First-principles data

| compound | space group | system | theory | remark | result |
|---|---|---|---|---|---|
| Ba₂ZnO₃ | C2/c, #15 | - | BLYP | doubtful: it includes the strain energy of another functional's geometry | formation energy -2.47 eV atom⁻¹ |
| strontium pyroniobate | C2/m, #12 | - | HSE03 | doubtful | conduction-band effective mass 2.03 m_e |
| ScRuNiSi₂ | I4̄m2, #119 | neutral antisite Si on the Ni sublattice (Si_Ni), 25-atom host supercell | r2SCAN | - | D(E) averaged from about 0.4 eV below to about 0.4 eV above EF 0.469 states/eV per atom |
| AgTeF6 | Fm-3m | neutral F interstitial, 32-atom cell, from the pure elements | LDA | doubtful: it includes the strain energy of another functional's geometry | defect formation enthalpy ΔHf 0.64 eV |
| PtSeTe | C2/m, #12 | neutral antisite Te on the Se sublattice (Te_Se) (site 2 of 2), 36-atom host supercell | HSE06+D3(BJ) | - | D(E) averaged from about 0.4 eV below to about 0.4 eV above EF 0.242 states/eV per atom |
| InAlPSb | P2₁/m, #11 | - | TASK | - | D(E) averaged from about 0.2 eV below to about 0.2 eV above EF 0.253 states/eV per atom |
| Zr₃MoAl₂N₂(112̄0) surface | P3m1, #156 | 4.8 Å slab | r²SCAN+D3(BJ)-ATM | - | surface formation energy 2.02 J m⁻² |
| SrGaAlS₄ | P4/nbm, #125 | - | PBEsol | - | formation energy -1.34 eV atom⁻¹ |
| tricalcium aluminate | I4/mmm, #139 | - | r²SCAN+D4 | - | calculated E_gap 3.26 eV |
| AgCuAl₃(110) surface | I4mm, #107 | 5.9 Å slab | r2SCAN | - | calculated E_gap 0.00 eV |
| NaLi₂H₃N₂ | Pm, #6 | - | HSE06 | - | unit cell dimension a 3.570 Å; lattice constant b 3.584 Å; c 5.752 Å |
| Y₈ZnP₃Te₄ | R3̄m, #166 | neutral Te vacancy (V_Te) (site 1 of 2), 32-atom cell, μi = μi(pure element) | HSE06 | doubtful: it includes the strain energy of another functional's geometry | defect formation enthalpy ΔHf 4.45 eV |
| BaMg | Pmma, #51 | - | r2SCAN | - | calculated E_gap 0.00 eV |
| FeNiSe₄ | C2/m, #12 | - | r²SCAN+rVV10 | - | calculated E_gap 0.00 eV |
| Zr₄GaSi | I422, #97 | neutral Zr self-interstitial (Zrᵢ), 24-atom cell, μi = μi(pure element) | LDA | doubtful: it includes the strain energy of another functional's geometry | defect formation enthalpy ΔHf 3.65 eV |
| CoRh₃Pt₂Al₈ | Cm, #8 | - | LDA | doubtful: it includes the strain energy of another functional's geometry | mixing energy relative to Co₂PtAl₄ and Rh₂PtAl₄ in the R3̄m structure 4.303 meV/atom |